| formula | space group | system | method | computed band gap after filling with lithium [eV] |
|---|---|---|---|---|
| VCrFeO$_{7}$ | P1 | element: Li | r²SCAN+U | 1.24 |
| Mn$_{3}$OF$_{5}$ | C2/m | - | r²SCAN+U | 1.29 |